Calculated properties

The initial uptake of (2,4-dimethylpentadienyl)(ethylcyclopentadienyl)ruthenium after the inhibitor aniline (100 Pa; a full layer wherever it stays) on Ru(0001) (bare) versus SiOCH, represented by methylated amorphous SiO2 with 2.8 Si–CH3 and 1.4 OH per nm² (gas-phase precursor at a pressure of 10 Pa) was studied in transition-state theory on r2SCAN+rVV10 (no better than guessing on published processes) (remark: this method missed its lab check on sticking probabilities; first steps on ideal surfaces, not a film's selectivity; one patch of a glass that a learned potential made; the limits are for a further step that takes 1 s or no time; the slab may have a lower form; this approach missed its lab check on selectivity; uptake on Ru(0001) may be too high; uptake on SiOCH is rough), where its lower limit of log10 of the uptake rate on Ru(0001) over that on SiOCH (150 °C) equals 11.2 and its upper limit of log10 of the uptake rate on Ru(0001) over that on SiOCH (150 °C) equals 12.7.